First-principles data

* SiH2Cl2 (150 °C): B3LYP-D3(BJ) saddle energies with OrbMol vibrations in transition-state theory log10 of the selectivity for oxide -5.21